Simulation summary

1. Cs2SrCdBiAs [Pmc21]: r2SCAN with spin-orbit coupling r²SCAN spin-splitting energy ΔE at the VBM 121 meV, VBM k-linear spin-splitting strength (r2SCAN+SOC) 2.60 eV Å, r2SCAN Rashba fraction of the VBM spin texture 51 %, single-axis spin fraction at the valence band edge in r²SCAN 100 %, overall weight of one spin axis in the VB-edge spin texture with the r2SCAN meta-GGA 100 %